Computed values

| compound | space group | case | method | remark | result |
|---|---|---|---|---|---|
| cubic intermetallic CoAl | Pm3̄m | sulfur trapped by the aluminum vacancy, S coordination: 8 Co + 6 Al | r2SCAN | not checked against measurements; run without spin, though r2SCAN would give the crystal moments; the small cell strains the interstitial, raising its energy | Eb of interstitial S to the vacancy (no ZPE, Eb > 0 for attraction) 5.90 eV; E_bind(S_i–vacancy) incl. ZPE (attraction positive) 5.94 eV |
| cubic Pd | Fm3̄m | vacancy-trapped sulfur, nearest neighbors of S: 8 Pd | r2SCAN+rVV10 on rescaled r2SCAN geometries | not checked against measurements; run without spin, though r2SCAN would give the crystal moments | Eb of interstitial S to the vacancy (no ZPE, Eb > 0 for attraction) 1.50 eV; S–vacancy binding energy (relative to interstitial S, positive for attraction, with r2SCAN ZPE correction) 1.54 eV |
| NiAl | Pm-3m | S trapped at a vacancy of Ni, S next to 8 Al and 6 Ni | PBEsol on rescaled r2SCAN geometries | not checked against measurements | Eb of interstitial S to the vacancy (no ZPE, Eb > 0 for attraction) 2.65 eV; S–vacancy binding energy (relative to interstitial S, positive for attraction, with r2SCAN ZPE correction) 2.69 eV |
| orthorhombic nickel silicide NiSi | Pnma | sulfur trapped by the silicon vacancy, S coordination: 6 Ni + 2 Si | PBEsol on rescaled r2SCAN geometries | not checked against measurements | Eb of interstitial S to the vacancy (no ZPE, Eb > 0 for attraction) 4.28 eV; S–vacancy binding energy (relative to interstitial S, positive for attraction, with r2SCAN ZPE correction) 4.29 eV |